First-principles data

At the NEVPT2 level, ScAlTeO6 [No. 149] (ion: Cr3+, site: Sc) shows a ⁴A2→⁴T2 transition energy of Cr³⁺ of 1.64 eV and an E(⁴T_1(F)) of Cr³⁺ of 2.57 eV.
At the NEVPT2 level, Ba5Al4SnO13 [P63/mmc] shows a ⁴A2→⁴T2 transition energy of Cr³⁺ of 1.94 eV and an E(⁴T_1(F)) of Cr³⁺ of 2.93 eV.
At the NEVPT2 level, In2Ge3Te3O18 [No. 155] shows a ⁴A2→⁴T2 transition energy of Cr³⁺ of 1.44 eV and an E(⁴T_1(F)) of Cr³⁺ of 2.32 eV.
At the NEVPT2 level, jadeite (NaAlSi2O6) shows a ⁴A2→⁴T2 transition energy of Cr³⁺ of 2.04 eV and an E(⁴T_1(F)) of Cr³⁺ of 3.04 eV.
According to NEVPT2, ScSnSbO6 [P312] has a ⁴A2→⁴T2 transition energy of Cr³⁺ of 1.45 eV and an E(⁴T_1(F)) of Cr³⁺ of 2.32 eV.
At the NEVPT2 level, Ba2ScGaO5 [Imma] shows a ⁴A2→⁴T2 transition energy of Cr³⁺ of 1.69 eV and an E(⁴T_1(F)) of Cr³⁺ of 2.71 eV.